DFT results

Sn₂Ba₃Te₇ in I4/mmm | r2SCAN+D3(BJ)-ATM | density of states N(E) averaged over approximately EF ± 0.4 eV 0.299 states/eV per atom
Zn₅CdS₆ in P3m1 | GLLB-SC | hole effective mass (harmonic mean over directions) 0.655 m_e
GaYN₂ in P4/mmm | PET-MAD-S 1.6 (machine-learned potential) | wavenumber of the lowest-lying optical phonon at the Brillouin zone centre (negative if imaginary) -244.9 cm-1
ordered ZnS₀.₆Se₀.₄ in Imm2 | DFT-PBE | density of states N(E) averaged over approximately EF ± 0.2 eV 0.108 states/eV per atom